Formula & Symmetry & Theory & Remark & net spin moment [μ_B/atom] \\
\hline
CuPmGe & P$\bar{6}$m2, No. 187 & DFT-r2SCAN & 4f moments left out & 0.08 \\
LaNi2Si2 & I4/mmm & DFT-r2SCAN & - & 0.00 \\
LiBiTe2 & P63mc & r2SCAN+rVV10 & - & 0.00 \\
B1 yttrium monophosphide & - & r2SCAN+rVV10 & - & 0.00 \\